clean (100) surface of MgO, one impact of a neutral 15 eV Ar atom, θ = 0°, impact parameters 1.09 Å to the topmost O and 1.11 Å to the topmost Mg, T = 0 K, depth z positive into the slab from the highest host atom, z < 0 above it by r2SCAN molecular dynamics (remark: the total energy wasn't well conserved; one trajectory, not a mean) → substrate kinetic energy E_k at 74.7 fs 3.42 eV, substrate kinetic energy E_k at 104.7 fs 6.00 eV, substrate kinetic energy E_k at 122.7 fs 7.15 eV, substrate kinetic energy E_k at 136.8 fs 5.17 eV, substrate kinetic energy E_k at 151.4 fs 4.28 eV, substrate kinetic energy E_k at 166 fs 5.09 eV